{"compound": "trigonal ZrSSe", "space_group": "P3m1", "system": "atomically thin sheet, 5L", "method": "DFT-r2SCAN", "hole eff. mass (directional harmonic avg.) [m_0]": 0.246}